GaB3N2P2 (P3m1, #156); r2SCAN+rVV10; theoretical minimum direct band gap: 0.853 eV
CuSn5O6 (P4mm); AM05; theoretical VBM–CBM gap: 0.0 eV
GeSiO4 (P21/c); rigid-ion Morse (force field); atomic volume: 9 Å^3/atom
3R-NbS2; GFN1-xTB (tight binding); atomic volume: 16 Å^3/atom
ordered Mg0.5Zn1.5BeSe3 (P31m, #157); LDA; crystal density: 4.864 g/cm3; mean nearest-neighbor separation: 2.305 Å; lattice parameter a: 6.681 Å; lattice parameter c: 6.291 Å; mean bond length between the Be site and its 4 nearest neighbours: 2.225 Å
PtCs2I6 (Fm-3m, #225), +2.4% biaxial (001) strain at constant perpendicular cell length; PBEsol; elastic strain energy: 3.014 meV per atom; mean biaxial stress (tension positive): 0.477 GPa
Pd2YSi2 (I4/mmm, #139); PBEsol; density of states within about 0.2 eV of the Fermi energy: 0.498 states/eV per atom; Hill-averaged shear modulus GH: 58.69 GPa; E_VRH: 155.1 GPa; C11: 213.4 GPa; C12: 74.91 GPa; C13: 128.2 GPa
In3Sc2Y3N8 (Cm, #8), biaxial ε∥ = +2%, (010) plane; r²SCAN; theoretical VBM–CBM gap: 1.5 eV